Calculated properties

- scission of surface-bound CCHCH(O)CHCCC into surface-bound CCHCH(O)CHCC and a carbon adatom on Ru(10-11): RPBE//rev-vdW-DF2 transition-state energy relative to the adsorbed reactant 1.38 eV
- the reaction C2* → 2 C* on Mo(110): r2SCAN+rVV10//rev-vdW-DF2 (remark: the same calculation in rev-vdW-DF2 missed its lab check) transition-state energy relative to the adsorbed reactant 1.82 eV